Computed values

| Compound | System | Functional | Remark | Shortest O-Ti bond distance [Å] | Length of the longest oxygen–titanium bond [Å] | Length of the O-Hf bond to the adsorbed species [Å] |
|---|---|---|---|---|---|---|
| hydroxylated (001) surface of anatase TiO₂ with 4.7 terminal OH groups per nm² | surface O atom (bonded to 2 Ti, and to Hf of the adsorbate; 1.4 Å below the adsorbate-free surface's top heavy atom; one of 2 alike) beside intact adsorbed HfF4, coverage 0.78 per nm² | r2SCAN+rVV10 | the real surface's full reconstruction is left out | 1.86 | 2.06 | 2.14 |